First-principles data

At the GGA-PBEsol level, ordered In₀.₅Al₁.₅NAs(11-20) (#156) (9.1 Å film) shows a VBM depth below vacuum of 4.80 eV. At the v2-sregTM level, PtZn₃(100) (#139) (9.3 Å film) shows a mean density of states in a window of roughly ±0.2 eV centred on EF of 0.278 states/eV per atom. At the PBEsol+DMFT level, Ni₅InP (#123) shows a largest lasting magnetic moment of any d shell in the paramagnetic regime of 0.047 Bohr magnetons and an instantaneous d-shell moment (maximum over sites) of 0.985 Bohr magnetons. According to HSE, Mg₂Pd₄In₃(11-20) (#164) (9.1 Å film) has a mean density of states in a window of roughly ±0.2 eV centred on EF of 0.329 states/eV per atom. At the GGA-PBEsol level, As substituting for S in CuAlSSe (Cc) (1 in 10) shows a ΔE_sub of 2.09 eV. According to SevenNet-l3i5 (machine-learned potential), ordered SrMn₂Si₀.₅Ge₁.₅ (#38) (remark: doubtful: it relaxed to a cell whose proportions differ from the given one's by over 8%) has a bulk modulus B of 55 GPa. According to GGA-PBEsol, YAlSi(10-10) (#189) (12.1 Å film) has a surface energy γ of 1.39 J m-2. According to r²SCAN, yttrium substituting for indium in indium orthovanadate-V (1 in 4) has a ΔE_sub of -5.56 eV. According to GGA-PBEsol, bismuth substituting for arsenic in BaHfAs₂O₈ (#147) (16.7% Bi) has a computed energy gap between occupied and unoccupied states of 1.835 eV. At the r2SCAN+rVV10 level, gold substituting for ruthenium in RuIrCo (#107) (1 in 9) shows a mean density of states in a window of roughly ±0.4 eV centred on EF of 1.089 states/eV per atom, a spin polarisation of the electronic states near the Fermi level of -11.44 %, a total spin magnetic moment of the cell of 18.44 Bohr magnetons and a maximum local spin moment of 1.876 Bohr magnetons. At the r2SCAN+rVV10 level, oxygen substituting for nitrogen (next to 6 Hf) in ordered Hf₁.₅Zr₀.₅N (#164) (1 in 12) shows a ΔE_sub of -1.43 eV. At the r²SCAN level, HfZr₂Ag(110) (#123) (6.7 Å film) shows a work function Φ of 3.86 eV. According to GGA-PBEsol, a (110) slab of LaAu₂ (about 8 Å thick, with Cu for the outermost Au) has a work function Φ of 3.33 eV. According to PET-OMat-S+D3(BJ) (machine-learned potential), CaSrZnBi₂ (#36) has a volume per atom of 31.3 A^3/atom. At the r²SCAN level, a neutral indium-site vacancy in Sr₂In₂Bi₂As (#12) (28-atom cell, from the pure elements) shows a defect formation energy of 0.84 eV. At the OFR2 level, Ti₂NbSn (#131) shows a mean density of states in a window of roughly ±0.4 eV centred on EF of 1.373 states/eV per atom.